formula, symmetry, method, result
Ir6Cu3MgZn2, "Cmm2, orthorhombic", r2SCAN, average bond length from Mg to its 12 closest atoms 2.715 Å
Pt4Pd4MgCd, "C2/m, monoclinic", r2SCAN, average bond length from Mg to its 12 closest atoms 2.803 Å; average bond length from Cd to its 12 closest atoms 2.805 Å
MgTi5Al2, "Cmmm, orthorhombic", r2SCAN, average bond length from Mg to its 12 closest atoms 2.910 Å